Simulation summary

Within r²SCAN with HSE06 band edges, a vacancy on the O sublattice (V(O)) in SrAs2O6 (P-31m, trigonal) (at the allowed chemical potentials that minimize its formation energy) is found to have a formation energy with Fermi level in mid gap of 1.90 eV. Within DFT-HSE06, an O interstitial (O(i)) in Li2Ti6O13 (C2/m, monoclinic) is found to have a transition level above valence band (+1/0) of 1.80 eV, a transition level below conduction band (+1/0) of 2.83 eV, a transition level above valence band (0/-2) of 2.50 eV and a transition level below conduction band (0/-2) of 2.13 eV. Within r²SCAN with HSE06 band edges, a N atom occupying a S lattice site (N(S)) in ordered Mg0.25Zn0.75S (I-42m, tetragonal) (remark: further charges may be stable) is found to have a unpaired electrons (charge 0) of 1 and a unpaired electrons (charge -1) of 0.00. A P-on-In antisite defect (P(In)) in luzonite-type In0.25Ga0.75P (P-43m, cubic) was studied in r²SCAN with HSE06 band edges, where its transition level above valence band (+2/+1) equals 1.13 eV, its transition level below conduction band (+2/+1) equals 0.92 eV, its transition level above valence band (+1/0) equals 1.26 eV, its transition level below conduction band (+1/0) equals 0.78 eV, its transition level above valence band (0/-1) equals 1.89 eV and its transition level below conduction band (0/-1) equals 0.15 eV. a (111)-oriented KLi3GeO4 surface (P-1, triclinic) (outermost layer 2 Li, subsurface Li, from the bulk band edges) was studied in DFT-r2SCAN, where its electron affinity equals -0.09 eV. Within r²SCAN+rVV10, CoRuSe2 (P-4m2, tetragonal) is found to have a layer strain when freed of -0.2 %, a layer spacing in the crystal of 5.36 Å and a shortest contact between layers of 3.68 Å. A random alloy of YTi0.625Al0.375O3 (Pnma) was studied in r²SCAN+U, where its mixing energy equals 15.0 meV/atom, its interaction parameter equals 0.321 eV per shared site, its net spin moment equals 0.12 μB/atom, its density equals 5.28 g/cm³ and its volume above Vegard's law equals 0.5 %. a (100)-oriented Y3Si2O8Cl surface (Pnma, orthorhombic) (outermost layer YO2, subsurface 2 O, from the bulk band edges) was studied in DFT-r2SCAN, where its ionization energy equals 6.83 eV. The vacancy–Sn complex (V(Ga)–Sn(Ga)) in β-Ga2O3 (C2/m, monoclinic) was studied in DFT-r2SCAN (remark: Sn_Ga–v_Ga(+2) can rearrange into a lower defect; the host may rearrange around Sn_Ga–v_Ga(+2); Sn_Ga–v_Ga can rearrange into a lower defect), where its metastable transition level above valence band (+2/+1) equals 0.61 eV. a (111)-oriented Cr3RhN surface (Pm-3m, cubic) (outermost layer a half-occupied layer of N, subsurface Cr3Rh) was studied in DFT-r2SCAN, where its outer atoms move out from slab middle (N) equals -0.19 Å. Within DFT-r2SCAN, a (111)-oriented RuIn3 surface (P42/mnm, tetragonal) (outermost layer a half-occupied layer of In, subsurface In, from the bulk band edges) is found to have an ionization energy of 4.27 eV. Within r²SCAN+rVV10, SnTe (Cmcm, orthorhombic) is found to have an exfoliation energy of 27.6 meV/Å², an exfoliation energy of 140 meV/atom, a layer ionisation energy of 4.15 eV and a layer electron affinity of 3.32 eV. Within r²SCAN+rVV10 with HSE06 band edges, Mg vacancy in Mg2HgSe3 (Cc) (site 4a at 0.0 0.25 0.5, in the growth that favours it most) is found to have a formation energy with Fermi level in mid gap of 1.72 eV. Within DFT-r2SCAN, a (010)-oriented Y5Ga3 surface (C2/m, monoclinic) (outermost layer 2 Y, subsurface Y and, on the other side, outermost layer Y2Ga2, subsurface 2 Y) is found to have a mean surface energy of 1.17 J/m² and a mean tensile surface stress averaged over directions of 0.8 N/m. Within DFT-r2SCAN, a (100)-oriented TbCu4Ag surface (F-43m, cubic) (outermost layer a half-occupied layer of Cu, subsurface Tb) is found to have a work function of 3.62 eV. Cl on O's site in SnB4O7 (Pmn21) (site 2a at 0 0.77 0.34) was studied in r²SCAN with HSE06 band edges (remark: further charges may be stable), where its transition level above valence band (+1/0) equals 4.19 eV and its transition level below conduction band (+1/0) equals 0.60 eV.